Calculated properties

| Compound | Space group | Case | Method | Remark | Result |
|---|---|---|---|---|---|
| YScO2 | R-3m | - | HSE | - | computed energy of the lowest unoccupied state relative to the highest occupied state 0.000 eV |
| Ni3Ti-type TiPt3 | - | Sb substituting for Pt (site 1 of 2), 1 in every 24 substituted | r2SCAN+SOC | - | average DOS within approximately ±0.4 eV of the Fermi level 0.588 states/eV per atom |
| Au3Sb2 | Pbam | (010) surface plane, 16.8 Å thin film | r²SCAN | - | E_vac − EF 4.67 eV |
| BiSb3V4O16 | P2 | - | HSE | doubtful: the cell and its end members may not have kept one structure | energy of mixing ΔE_mix (reference states: BiVO4 and SbVO4, both in space group Pbcn) 2.611 meV per atom |
| Ta2MoGe2Si4 | C2 | neutral missing Si atom (next to 3 Mo, 5 Si and 2 Ta), 27-atom simulation cell, with respect to the elemental phases | GGA-PBEsol | - | energy of formation 2.12 eV |
| Ta2CrS5Se | Cm | - | DFT-LDA | - | magnetic moment per atom 0.19 μ_B/atom |
| ZrSnSe4 | C2/m | two-dimensional (2D) nanosheet, 1L | TM | doubtful: it includes the strain energy of another functional's geometry | ΔEf -0.82 eV per atom |
| ordered CdSe0.5Te0.5 | Pmn21 | (100) surface plane, 4.5 Å thin film | DFT-LDA | - | electron affinity (EA) 3.66 eV |